Calculated properties

We ran r2SCAN meta-GGA on the As-F pair (As on Si's site and F off-centre on a vacant Si site) in NiSi (Pnma) (MnP type structure, 96-site supercell, 3.22 Å apart, on lattice sites 3.80 Å apart, sharing 2 host neighbours, F beside 3 Ni) (remark: not checked against measurements; may include binding to the vacancy beside F; the interaction reaches far, so further shells and periodic images may matter) and found that its binding energy Eb (positive values indicate an attractive interaction) is 0.167 eV.

We ran PBEsol on rescaled r2SCAN geometries on a pair of substitutional manganese (replacing cobalt) and interstitial hydrogen atoms in Co (Fm-3m) (108-site supercell, pair separation 3.05 Å, 3 common host neighbors, H coordinated by 6 Co) (remark: not checked against measurements) and found that its binding energy Eb (positive values indicate an attractive interaction) is 0.012 eV.